DFT results

trigonal CuPd2Pt3 (P-3m1) by GGA-PBEsol -> DOS within ~0.2 eV of EF 1.520 states/eV per atom, Voigt–Reuss–Hill shear modulus 70.02 GPa, isotropic Young's modulus in the Voigt–Reuss–Hill (VRH) scheme 191.6 GPa, second-order elastic constant C11 383.9 GPa, second-order elastic constant C12 191.0 GPa, second-order elastic constant C13 172.0 GPa
tetragonal CoIr2Zr (P4/mmm) by LDA (remark: doubtful: the average over energy may be far from the value at the Fermi level itself, and can even change the other way) -> DOS within ~0.2 eV of EF 0.980 states/eV per atom
tetragonal Pt2CoSc3 (P4/mmm), at 4 GPa by PBEsol+SOC -> DOS within ~0.2 eV of EF 0.610 states/eV per atom, max. abs. orbital moment on a single atom 0.034 Bohr magnetons
Hf4VRuN4 (Cm) by v2-sregTM -> DOS within ~0.2 eV of EF 0.475 states/eV per atom
TiNiCuAl (P-3m1), on the lattice of HfNiCuAl by GGA-PBEsol -> DOS within ~0.2 eV of EF 0.566 states/eV per atom
hexagonal Hf2CAs (P6_3/mmc) by HISS -> DOS within ~0.2 eV of EF 0.336 states/eV per atom
Fe6NiGe (P4/mmm) by r²SCAN -> DOS within ~0.2 eV of EF 0.669 states/eV per atom, spin polarization around the Fermi energy -51.30 %, largest atomic spin magnetic moment 2.632 Bohr magnetons
cubic Ag7Ir (Fm-3m), at 6 GPa by r²SCAN+rVV10 -> DOS within ~0.2 eV of EF 0.366 states/eV per atom
CoIr2Ge4 (C2/m) by GGA-PBEsol -> DOS within ~0.2 eV of EF 0.387 states/eV per atom, spin polarization around the Fermi energy -8.31 %, largest atomic spin magnetic moment 0.415 Bohr magnetons
hexagonal PtCo7 (P-6m2) by r²SCAN -> DOS within ~0.2 eV of EF 0.758 states/eV per atom, spin polarization around the Fermi energy -65.08 %, largest atomic spin magnetic moment 1.907 Bohr magnetons
In2GaP2As (Immm) by GGA-PBEsol -> DOS within ~0.2 eV of EF 0.517 states/eV per atom, Voigt–Reuss–Hill shear modulus 33.22 GPa, isotropic Young's modulus in the Voigt–Reuss–Hill (VRH) scheme 87.98 GPa, Hill-averaged Poisson ratio 0.324, polycrystalline longitudinal sound velocity 4.570 km s⁻¹, polycrystalline shear wave velocity 2.331 km s⁻¹
orthorhombic Bi5InSr2 (Cmmm) by HSE03 -> DOS within ~0.2 eV of EF 0.442 states/eV per atom, energy difference ΔE with respect to the I4/mmm phase 6.45 meV atom⁻¹
TiCo (Pm-3m), +2% biaxial strain in the (110) plane by rev-vdW-DF2 -> DOS within ~0.2 eV of EF 1.220 states/eV per atom, avg. Fermi velocity vF 3.129 10⁵ m/s, spin polarization around the Fermi energy 7.68 %, largest atomic spin magnetic moment 0.666 Bohr magnetons
orthorhombic VTiGe4 (F222), +0.8% biaxial strain in the (001) plane by GGA-PBEsol -> DOS within ~0.2 eV of EF 0.458 states/eV per atom, energy relative to the unstrained structure 1.413 meV atom⁻¹, average in-plane stress (tensile positive) 1.978 GPa
mitrofanovite Pt3Te4 by SOGGA -> DOS within ~0.2 eV of EF 0.315 states/eV per atom
Fe3Co2Zn3 (R3m), at 3 GPa by r²SCAN -> DOS within ~0.2 eV of EF 0.752 states/eV per atom, spin polarization around the Fermi energy -57.87 %, largest atomic spin magnetic moment 2.743 Bohr magnetons
tetragonal Rh4AlHf5 (P4/mmm), at 4.5 GPa by GGA-PBEsol -> DOS within ~0.2 eV of EF 0.775 states/eV per atom
GaTi2N MAX phase, +1.6% uniaxial strain along [1-100], other dimensions held by HISS+SOC -> DOS within ~0.2 eV of EF 0.328 states/eV per atom
monoclinic In6Ag2AuPd (P2) by GGA-PBEsol (remark: doubtful: the k-mesh, or the interpolation on it, may be too coarse) -> DOS within ~0.2 eV of EF 0.347 states/eV per atom
orthorhombic ZnPdRuSr2 (Imm2) by GGA-PBEsol -> DOS within ~0.2 eV of EF 0.614 states/eV per atom
monoclinic Bi4Ag2Ba3 (C2/m), on the lattice of Ba3Ag2Sb4 by GGA-PBEsol (remark: doubtful: a control may not isolate what it is meant to, or may not be quite as described) -> DOS within ~0.2 eV of EF 0.231 states/eV per atom
ZrIrCo4 (F-43m) by PBEsol+SOC -> DOS within ~0.2 eV of EF 1.276 states/eV per atom, largest atomic spin magnetic moment 1.427 Bohr magnetons, max. abs. orbital moment on a single atom 0.101 Bohr magnetons
cubic Ni4VY (F-43m) by GGA-PBEsol (remark: not the ground state) -> DOS within ~0.2 eV of EF 1.458 states/eV per atom, spin polarization around the Fermi energy 53.40 %, largest atomic spin magnetic moment 1.949 Bohr magnetons
TaZn7 (Fm-3m), +3% uniaxial strain along [111] by HSEsol -> DOS within ~0.2 eV of EF 0.184 states/eV per atom